DFT results

Crystal  Symmetry  Case  Functional  Remark  Magnetization M [μB/atom]  lab value
WCo2Pt intermetallic  I-4m2  -  DFT-LDA  -  0.30  -
VAlO3 (vanadium aluminum oxide)  P21/m  (100) face, t_film = 4.9 Å  r2SCAN meta-GGA  not the ground state  0.40  -
CrPd8  I4/mmm  (100) surface, 4.1 Å film  HSE06 hybrid DFT  not the ground state  0.25  -
CoCrP2  Pmc21  -  v2-sregTM  -  0.27  -
ZrMnP (zirconium manganese phosphide)  Pnma  (010) face, t_film = 3.6 Å  DFT (PBEsol)  -  0.65  -
CoNi2  C2/c  (010) surface, 11.0 Å film  HSE06 hybrid DFT  -  1.23  -
Ru2Co3Ni intermetallic  P3m1  (11-20) face, t_film = 5.2 Å  HSEsol  doubtful: the cells may be in different spin or electronic states, so their differences needn't come from the stated change  1.49  -
BrFeO3Sr2  P4/nmm  isolated sheet, 2L  DFT-LDA  -  0.62  -
ZrMnRh2 intermetallic  Fm-3m  -  DFT (PBEsol)  -  1.18  -
Ba3Ta2CrO9 (barium tantalum chromium oxide)  P-3m1  -  DFT (PBEsol)  -  0.13  -
NpCl4  I41/amd  (110) surface, 11.6 Å film  r2SCAN meta-GGA  doubtful: the cell isn't fully relaxed  0.42  -
ScHfCoCu intermetallic  F-43m  -  r2SCAN meta-GGA  -  0.09  -
Ba3EuTi4O10 (barium europium titanium oxide)  I4/mmm  -  DFT (PBEsol)  -  0.35  -
Mg3VRh4 intermetallic  P4/mmm  (110) face, t_film = 6.5 Å  r2SCAN meta-GGA  doubtful  0.09  -
Mn3CoSe4 (manganese cobalt selenide)  P-43m  -  r2SCAN meta-GGA  not the ground state  1.94  -
RuFeIr3 intermetallic  -  (001) slab, thickness t ≈ 10 Å (ordered-cell indices)  r2SCAN meta-GGA  doubtful  0.37  -
Mn2CoIrNi5 intermetallic  Cm  -  r2SCAN meta-GGA  -  1.46  -
VMnCoSi (vanadium manganese cobalt silicide)  F-43m  (110) face, t_film = 4.0 Å  DFT (PBEsol)  doubtful  0.17  -
MnCdAl4O8 (manganese cadmium aluminum oxide)  F-43m  -  HSE06 hybrid DFT  -  0.36  -
LiFePb2O6  -  (010) film, about 8 Å thick (on the ordered crystal's own axes), with Hf for the outermost Pb  BEEF-vdW  -  0.25  -
Co2PdNi4 intermetallic  R3m  -  r2SCAN meta-GGA  -  0.97  -
TaWIr3Co3  Amm2  -  HSE06 hybrid DFT  -  0.40  -
KUF6  R-3  (11-20) surface, 11.5 Å film  PBEsol+SOC  -  0.10  -
L10 CoNi  P4/mmm  -  DFT (PBEsol)  -  1.14  Co0.5Ni0.5 (alloy, Fm-3m): saturation moment per atom 1.14 μB